Calculated properties

compound; space group; method; incompressibility [GPa]
Mo₂V; No. 12; PET-MAD-S 1.6 (machine-learned potential); 188
MgCuP; P63/mmc; HSE03; 87
La₂Ni₂Sn; No. 127; PET-OMat-S (machine-learned potential); 67
K₂O₄PTl; No. 44; MACE-MPA-0 (machine-learned potential); 32
Cd₄MgSe₅; No. 82; PBEsol; 51
CoCu2; I4/mmm; SevenNet-l3i5 (machine-learned potential); 188
AgMg₂Sc₃; No. 123; r2SCAN; 60
Cu₅Pt₄; No. 139; PBEsol; 221
In3Ga3P4Sb2; Cm; MACE-MPA-0 (machine-learned potential); 59
Bi₆O₁₂Te; No. 148; MACE-MPA-0 (machine-learned potential); 86
GaPd₂Sr₂; No. 15; PBEsol; 58
BiNb₄Sb₃Si₄; No. 107; PET-OMat-S (machine-learned potential); 125